Computed values

DFT-HSE06 predicts that Cd₂GeSiP₄ (space group I4̄, no. 82) has a formation energy of -0.22 eV per atom. DFT-HSE06 gives PdNiO2 (space group R-3m) (remark: doubtful: the run may have ended in a false, metastable or unconverged electronic or spin state) a formation energy of -0.62 eV per atom. DFT-r2SCAN gives SnSi₃CGe₃ (space group Pmm2, no. 25) a hole mass (harmonic mean over directions) of 0.138 m_e. DFT-HSE06 predicts that Ti4NiPd (space group P4/mmm) (remark: without LO-TO splitting) has a highest zone-center phonon of 335 cm⁻¹. r²SCAN+D3(BJ) gives SeTe2 (space group P1) (remark: doubtful: the cells may differ in a second way, such as a distortion that only some of them made, so their differences needn't come from the stated change) a calculated band gap of 0.55 eV. PET-OMAD-S (machine-learned potential) predicts that half-Heusler NbIrGe (space group F4̄3m, no. 216) has a lowest optical phonon at the zone centre (negative if imaginary) of 191.3 cm⁻¹, a mean lattice thermal conductivity at 300 K of 24.85 W/(m K) and a mean lattice thermal conductivity at 300 K with a single isotope of each element of 25.68 W/(m K). PET-OMat-S (machine-learned potential) predicts that TaAlSi (space group P3212) has a formation energy of -0.35 eV per atom. PET-OMAD-S (machine-learned potential) gives ZnP₂ (space group I4₁22, no. 98) (remark: without LO-TO splitting) a highest zone-center phonon of 459 cm⁻¹. DFT-r2SCAN gives SrAu₂As₂ (space group I4/mmm, no. 139) a density of 9.457 g/cm³, a mean distance to the nearest neighbour of 2.796 Å, a lattice constant a of 4.392 Å, a lattice constant c of 11.50 Å and a mean distance from the Au site to its 4 nearest neighbours of 2.700 Å. DFT-PBEsol predicts that Cd₃Zn₄S₇ (space group R3m, no. 160) has a bulk modulus of 69 GPa. DFT (LDA) predicts that Mg₂ScPb (space group P4/mmm, no. 123) has a density of states within about 0.2 eV of the Fermi level of 0.421 states/eV per atom and a mean Fermi velocity of 5.944 10⁵ m/s. DFT-HSE06 gives Cd₄Zn₂STe₅ (space group P3m1, no. 156) a calculated band gap of 1.03 eV.